Simulation summary

At the CCSD(T)//ωB97X-D3(BJ) level, gaseous VO (name: vanadium monoxide) (remark: not checked against measurements) shows an ionisation energy (vertical) of 7.27 eV and a VEA of 1.16 eV. According to PBEsol ΔSCF on r2SCAN+rVV10 geometries, an O atom (bonded to C, and to Si of the surface) of intact adsorbed EtCOOH on amorphous SiO2 after drying, with 1.4 free OH/nm² and exposed, strained Si centers (surface coverage 0.69 nm⁻²) (remark: not checked against measurements; one small patch, and a learned potential made the glass; the surface is metastable, as it has a lower form; at best metastable, as a reacted form is lower) has a core-level O 1s binding-energy shift (relative to O bonded to C in gaseous EtCOOH) of 1.58 eV. According to rev-vdW-DF2, the dissociation of adsorbed MoCl5 into adsorbed MoCl4 and Cl on Cl-precovered Mo(110) (8.0 Cl atoms per nm²) (A = 1.12 nm²) (remark: this method missed its lab check on clean surfaces' barriers; the barrier may be too high, as the path starts above the reactants' lowest state; the layer rearranges into a higher form than its reference, and a lower one may exist; the barrier may be too low, as DFT didn't follow the whole path; any barrier to entering the layer is left out) has a transition-state energy referenced to the vapour-phase reactant of -0.57 eV. According to rev-vdW-DF2//r2SCAN+rVV10, the reaction O-H* + Mo(NMe2)4 → O-Mo(NMe2)3* + HNMe2 (with further changes of bonds; Mo(NMe2)4 = tetrakis(dimethylamido)molybdenum) on amorphous Ta2O5 with 4.7 OH per 100 Å² of surface (supercell area of 1.27 nm²) (remark: not checked against measurements; one patch of a glass that a learned potential made; other bonds change too; the slab has a lower form) has a reaction energy from the separated reactants to the separated products of -2.02 eV. At the HSE06 level, polar orthorhombic (Pca21) HfO2 with Y on 6.25% of the cation sites and Ta on 6.25% of the cation sites (0 GPa, Hf28Y2Ta2O64 quasirandom supercell, single configuration) shows an average low-frequency dielectric constant at constant strain of 21.5, an ε_aa(0) at fixed strain, a being the long axis of 18.9, an ε_22^S (static) of 23.5 and an ε_c at fixed strain (static, polar axis) of 22.1. At the r2SCAN level, an In atom (bonded to 4 O and 1 H; to 6 O without the defect; 2.36 Å from the defect) at an O vacancy holding one H (charge +1; as H on metal; the missing O was bonded to 2 In, 1 Ga and 1 Zn; nearest metals Ga at 1.8 Å, Zn at 2.2 Å, In at 2.6 Å, In at 2.8 Å and Ga at 3.3 Å) in a-InGaZnO4 obtained at a quenching rate of 270 K ps⁻¹ (remark: not checked against measurements; a learned potential made the glass; without the cell's charged background, about 0.2 eV higher per unit of positive charge; with the core hole its sign may differ) shows a ΔE_B(In 1s, initial state) with respect to the pristine-film In average of 0.62 eV and a change in the atom's initial-state In 1s binding energy on introducing the defect of 0.34 eV. At the HSE06 level, oxygen-site hydrogen in monoclinic HfO2 (+1 charged defect at the triply coordinated oxygen position) shows a d_NN(H–Hf) of 2.09 Å, a radial force constant of the shortest H–Hf pair of 1.4 eV/Å², a H–Hf distance to the 2nd nearest Hf atom of 2.16 Å, a bond-stretching force constant between hydrogen and its 2nd closest hafnium atom of 0.0 eV/Å², a d(H–Hf) for the 3rd nearest Hf atom of 2.18 Å and a H–Hf bond-stretching force constant k (3rd closest Hf atom) of 0.1 eV/Å². At the transition-state theory on optB88-vdW//r2SCAN+rVV10 level, tetrakis(dimethylamido)hafnium adsorbed on a full inhibitor layer of isopropanol (bound by iPrOH → C3H7O* + ½ H2; 3.8 per nm²) on bare Ru(0001) surface (A = 1.57 nm², P = 10 Pa) (remark: not checked against measurements; with estimated vibrations) shows a log10 θ_mol,eq (fractional, non-reactive) at 250 °C of -8.6. According to RPBE//rev-vdW-DF2, CH3CH adspecies on the Al termination of Al3Ti(110) (remark: the same calculation in rev-vdW-DF2 missed its lab check) has a formation energy with CH4(g) and H2(g) as reference states of 2.25 eV. According to transition-state theory on rev-vdW-DF2//r2SCAN+rVV10, the reaction Sn (second layer) + Si (top layer) → Sn (top layer) + Si (second layer) (direct exchange between the top two layers; the two bonded atoms swap places directly, with no adatom or vacancy to help) on Si(001)-(2×1):H at an in-plane strain of −1.5% (surface supercell of 2.29 nm²) (remark: not checked against measurements) has a log10(k/s⁻¹) at 400 °C of -5.2, a log10(k/s⁻¹) at 600 °C of -0.8, a log10(k/s⁻¹) at 800 °C of 2.0 and a log10(k/s⁻¹) at 1000 °C of 3.9. At the PBE0-D3(BJ)/SMD//B3LYP-D4 level, Si–H bond cleavage by H2O in the Si(GeH3)2(SiH3)–H cluster model of SiGe in aqueous solution (associative pathway in pure water, 3 extra explicit H2O) (remark: this method missed its lab check) shows a G_rel of the reactant complex (RC) at 25 °C, with the infinitely separated reactants set to zero of 19.0 kJ mol⁻¹, a Gibbs free energy of the intermediate (adduct) relative to the separated reactants at 25 °C of 111.4 kJ mol⁻¹, a Gibbs free energy of TS2 (Si–H cleavage and 2 H transfers) relative to the separated reactants at 25 °C of 128.5 kJ mol⁻¹ and a product-complex free energy at 25 °C, referenced to the free reactants of -17.6 kJ mol⁻¹. According to a collision-limit estimate on CCSD(T)//PBE0-D3(BJ), the gas-phase reaction PBr2 → PBr + Br (remark: not checked against measurements) has a log10 k_∞ (s⁻¹), upper bound, 200 °C of -12.1, a log10 k_∞ (s⁻¹), upper bound, 300 °C of -7.3 and a log10 k_∞ (s⁻¹), upper bound, 400 °C of -3.9.